{"compound": "wurtzite GaN", "space_group": "P63mc", "system": "S on N's site next to a vacancy of Ga, charge 0, spin 1, about C1 symmetry, nucleus: Ga with 4 N at 1.92 to 1.95 Å, 1.93 Å from the atom with the most spin", "method": "PBEsol on HSE06 geometries", "⁶⁹Ga quadrupolar coupling constant C_Q [MHz]": 11.3, "local spin population from Voronoi analysis [electrons]": -0.002}